First-principles data

We ran rev-vdW-DF2 on the reaction Ru(CH3NC(CH3)NCH2)* → Ru* + CH3NC(CH3)NCH2* on Al/Ru-terminated RuAl(110) (remark: this method missed its lab check; the saddle has no imaginary mode on a rigid slab) and found that its E$_{TS}$ − E$_{IS}$, with the adsorbed reactant as initial state is 0.80 eV.
We ran HSE on the $\mathrm{La_{Hf}}$–$\mathrm{Zr_{Hf}}$ center in hafnium oxide in Pca2$_{1}$ (charge 0, spin 1/2, about C1 symmetry, nucleus: O with 1 O at 2.08 Å and 4 Hf at 2.19 to 2.32 Å, 2.08 Å from the atom with the most spin) (remark: a lower, rearranged state exists; the electron may be partly the host's own) and found that its p contribution to the site's PAW-sphere spin magnetisation is 0.339 electrons.
We ran r²SCAN-D4/SMD//B3LYP-D4 on the Si(OSiH$_{3}$)(NH$_{2}$)$_{2}$-NHSiH$_{3}$ + H$_{2}$F$_{3}$⁻ reaction in water (Si–N cleavage, silicon oxynitride cluster model) (explicit solvation by 3 further H2O, 1 mol dm⁻³ etchant, by an associative mechanism) (remark: this method missed its lab check; in ωB97M-V/SMD it lies below a neighboring minimum, so is no barrier from that side) and found that its Gibbs free energy change at 25 °C from the separated reactants to transition state 4 (H-transfer step) is -63.3 kJ mol⁻¹.
When Bi on Al's site in α-Al2O3 in R-3c (net spin 1 μB at charge +1 and 0 μB at charge 0) is calculated with HSE (remark: such values missed their lab check), the energy released on relaxing charge state +1 from the equilibrium geometry of charge state 0 to its own is 1.13 eV, the S (q = +1, from the q = 0 geometry) is 24, the ħΩ (charge +1, +1/0 configuration coordinate) is 37 meV, the energy released on relaxing charge state 0 from the equilibrium geometry of charge state +1 to its own is 1.24 eV, the S (q = 0, from the q = +1 geometry) is 26 and the ħΩ (charge 0, +1/0 configuration coordinate) is 38 meV.
When the reaction CO* → C* + O* on Al/Co-terminated CoAl(110) precovered with 6.6 CO per nm² (0.91 nm² cell) is calculated with harmonic transition-state theory on RPBE//rev-vdW-DF2 (remark: the layer rearranges into a higher form than its reference, and a lower one may exist), the log10 of the rate constant of the forward reaction in s⁻¹ at 200 °C is -11.1, the log10 of the rate constant of the forward reaction in s⁻¹ at 300 °C is -7.0, the log10 of the rate constant of the forward reaction in s⁻¹ at 400 °C is -4.2 and the log10 of the reverse rate constant in s⁻¹ at 300 °C, per site at unit coverages is -3.1.
We ran r²SCAN on palladium interstitial in hydrogenated SiCN glass, 39 at.% hydrogen (q = 0, cell-to-cell mean) (remark: the glass is a bond-switching model) and found that its Bader charge of Pd at the start of migration is -0.38 e, its initial-state total magnetic moment for migration is 0.0 Bohr magnetons, its d$_{NN}$(Pd) in the initial state of migration is 1.69 Å and its distortion energy of the amorphous matrix in the initial state of migration is 2.27 eV.
When an O atom (bonded to 1 In and 2 Zn; to 2 In and 2 Zn without the defect; 3.78 Å from the defect) at an O vacancy holding two H (charge +2; as one H on metal and a hydroxyl; the missing O was bonded to 3 In and 1 Zn; nearest metals Zn at 1.9 Å, In at 2.1 Å, In at 2.2 Å, Ga at 3.7 Å and In at 3.8 Å) in amorphous In-Ga-Zn oxide (In:Ga:Zn = 2:1:2) is calculated with LAK on r²SCAN geometries (remark: such values missed their lab check; a learned potential made the glass; the sign means little, as η is near 1), the ¹⁷O QCC (C_Q) is -3.27 MHz.
We ran GGA-PBEsol on the band of the symmetric Ti-O stretch of O bonded to three Ti (the higher in wavenumber of 2 such; one mode per cell) on TiN(111), with a full layer of O in the places of the next N (cell area 0.9 nm²) (remark: such values missed their lab check in r2SCAN+rVV10; an idealized termination) and found that its band position (harmonic approximation) is 596 cm⁻¹.
When the $\mathrm{O_{i}}$–$\mathrm{V_{Hf}}$ center in dihafnium silicide in I4/mcm is calculated with PBEsol + defect scattering theory (remark: not checked against measurements), the isotropic average of the dilute-limit defect resistivity per at.% is 82.9 μΩ cm per at.%.
We ran DLPNO-CCSD(T)/CBS//B3LYP-D4 plus ωB97M-V/SMD solvation on the oxidation of the Si-Si bond in the silicon cluster model Si(SiH$_{3}$)F$_{2}$-SiH$_{3}$ by H$_{2}$O$_{2}$ in aqueous solution (+1 explicit H2O, [etchant] = 1 M, multi-step oxidation mechanism) (remark: this method missed its lab check) and found that its G(reactant complex) − G(separated reactants) at 25 °C is 27.7 kJ mol⁻¹, its Gibbs free energy of the first transition state (Si-O bond formation) relative to the separated reactants at 25 °C is 86.5 kJ mol⁻¹, its ΔG of the first intermediate (adduct) vs. separated reactants at 25 °C is 80.2 kJ mol⁻¹, its Gibbs free energy change from the isolated reactants to the second transition state (hydrogen transfer) at 25 °C is 111.4 kJ mol⁻¹, its ΔG of the second intermediate vs. separated reactants (adduct, 25 °C) is 83.1 kJ mol⁻¹ and its ΔG(separated reactants → product complex) at 25 °C is -537.6 kJ mol⁻¹.
When an O atom (bonded to 3 In and 1 Zn; 3.27 Å from the defect) at an O vacancy with one H 2.1 Å away (charge -1; as H on metal; the missing O was bonded to 3 In; the metals nearest to the vacant site are In at 1.7 Å, In at 1.8 Å, In at 2.2 Å, In at 3.6 Å and In at 3.9 Å) in non-crystalline In-Zn oxide of metal composition In:Zn = 5:1 is calculated with HSE06 on r²SCAN geometries (remark: such values missed their lab check; a learned potential made the glass; the structure isn't a minimum in HSE06; metals trap two of the electrons, and in HSE06 such forms are almost never as stable as charge +1), the ¹⁷O QCC (C_Q) is 2.14 MHz.
We ran DFT-LDA on perovskite SrZrO$_{3}$ with 1 Bi and 1 Na both substituting for Sr per 8 formula units (lowest-energy ordering sampled, stress-free Pm structure, pseudocubic axes labeled so that a ≤ b ≤ c) (remark: the same calculation in PBEsol on the r2SCAN+rVV10 structure missed its lab check; functionals give different space groups) and found that its electronic dielectric constant along a is 4.91, its b-axis optical permittivity is 4.84 and its cc component of the high-frequency dielectric tensor ε$_{∞}$ is 4.84.
When the reaction HI* → H* + I* on Al/Cu-terminated η2-CuAl(001) (axes b < c < a) is calculated with harmonic transition-state theory on RPBE//rev-vdW-DF2 (remark: the saddle is mainly another motion than the bond's breaking), the log10 of the rate constant of the forward reaction in s⁻¹ at 200 °C is 12.1, the log10 of the rate constant of the forward reaction in s⁻¹ at 300 °C is 12.2, the log10 of the rate constant of the forward reaction in s⁻¹ at 400 °C is 12.2, the log10 of the reverse rate constant in s⁻¹ at 300 °C, per site at unit coverages is -1.9 and the log10 of the reactive uptake coefficient per gas-surface collision at T = 300 °C is -2.8.
When a 5-atom Fe cluster on monolayer MoSe2 (lowest form found, unreacted with the surface) is calculated with r²SCAN+rVV10 (remark: this method missed its lab check), the E$_{b}$ = [n E$_{adatom}$/slab − E$_{cluster}$/slab − (n − 1) E$_{slab}$]/n is 1.01 eV, the E$_{form}$ per atom (vs. bulk metal) is 2.21 eV and the mean adsorption energy per atom relative to free atoms (positive = exothermic) is 2.67 eV.
We ran r²SCAN on an O vacancy near an interface of the HfO$_{2}$/SiO$_{2}$/Si(001) stack (depth 1.8 Å into a-HfO$_{2}$ from the second SiO$_{2}$–HfO$_{2}$ interface (interface 3), bonded to 3 Hf) (remark: one site in one model; a lower structure may be missing; the same calculation in HSE06 missed its lab check) and found that its disproportionation energy U_eff for 2 D^q → D^(q+1) + D^(q−1), q = +1 is 0.35 eV.
When $\mathrm{S_{O}}$ in α-quartz germanium dioxide (total spin moment of 1 μB in the +1 charge state and 0 μB in the 0 charge state) is calculated with DD-r²SCAN (remark: the same atoms are lower as another defect; such barriers missed their lab check, and real ones can be far lower), the classical hole capture barrier at charge 0 from the configuration coordinate diagram is 0.85 eV and the non-radiative hole-capture barrier by Marcus theory, starting from charge state 0 is 0.65 eV.